Calculated properties

With r2SCAN+rVV10, we obtain for Cs2Sb3As3Te (space group P-1) an elongation of the equilibrium crystal shape of 1.14, a flatness of the Wulff polyhedron of 1.07, an area fraction of the dominant facet family in the Wulff shape of 16 %, an average surface energy of the equilibrium crystal shape of 0.20 J/m2, a formation energy of a 5 nm nanoparticle of -0.280 eV atom⁻¹ and a Wulff shape sphericity Ψ of 0.94.

Calculations on Bi4Sb2Te3 (space group P-3m1, no. 164) with r2SCAN+D4 yield a compression modulus of 34 GPa.

Calculations on KMgBi (space group Pnma, no. 62) with r²SCAN yield a compression modulus of 27 GPa.

Calculations on CaCd2F6 (space group P-3m1, no. 164) with r²SCAN yield a calculated energy band gap of 4.5 eV.

Calculations on the (100) surface plane of RbTa2SbO8 (space group P2/c, no. 13) with band alignment in G0W0 (on r2SCAN's bands) yield an E_vac − E_VBM (G0W0, lowest-energy surface) of 5.06 eV and a G0W0 electron affinity of 0.03 eV.

Experimentally, LaP (Fm-3m) has a formation enthalpy of -72.2 kcal/mol (NaCl type). Calculations on rock salt LaP with HSE06 yield an E_f of -1.8 eV atom⁻¹.

Calculations on Bi5Sc3O12 (space group I-43m) with r²SCAN yield a compression modulus of 79 GPa.

In the lab, Li2O (cubic, Fm-3m) shows a formation enthalpy of -597.9 kJ/mol (298.15 K). With r²SCAN, we obtain for Li2O (space group P4/nmm, no. 129) an E_f of -1.9 eV atom⁻¹.

Calculations on Ti(CO3)2 (space group P21/c, no. 14) with r²SCAN yield an E_f of -2.0 eV atom⁻¹.

Calculations on Ag2GaO3 (space group P63/mcm, no. 193) with r²SCAN yield a ρ of 7.26 g cm⁻³, an energy above the convex hull of competing phases of 47 meV/atom and a cohesive energy (E_coh) of 3.80 eV atom⁻¹.

Calculations on the (001) surface of Ra4Nb6O13 (space group P4) with r²SCAN yield a specific surface energy of 0.6 J/m2.

With r2SCAN+rVV10, we obtain for Na2(BH4)Cl (space group P-3m1) a total magnetic moment per atom of 0.0 μB/atom.

With NEVPT2, we obtain for MgTa2O6 (space group Pbcn, no. 60) a Ni²⁺ ³A_2 → ³T_2 transition energy of 0.76 eV, a ³T1(F) crystal-field transition energy of divalent nickel of 1.30 eV and a ligand-field excitation energy to the ³T_1(P) state of nickel(II) of 3.00 eV.

Calculations on Mg2Sn3Se7S (space group P213) with HSE06 yield a calculated energy band gap of 1.4 eV.

With r²SCAN, we obtain for the (112) surface plane of CoCuZn2Sb2 (space group I-42d, no. 122) (remark: on the Zn side of (112), nearest to Co) a r2SCAN activation energy for H2 dissociation from the gas phase of 0.09 eV and a transition-state (TS) energy for H2 splitting at the r2SCAN level of 0.09 eV.

Calculations on NbCr4N (space group P4/nmm, no. 129) with r²SCAN yield an average volume per atom of 12 Å³/atom.